compound  space group  case  method  combined contribution of all carbon atoms to the net spin magnetisation [electrons]  combined contribution of all silicon atoms to the net spin magnetisation [electrons]  combined contribution of all titanium atoms to the net spin magnetisation [electrons]
4H-SiC  P63mc  Ti on Si's site next to a vacancy of Si, 4H polytype, charge -3, spin 1/2, on the hexagonal site of Si and the quasi-cubic site of Si, about C1 symmetry  PBEsol on HSE06 geometries  0.92  0.07  0.00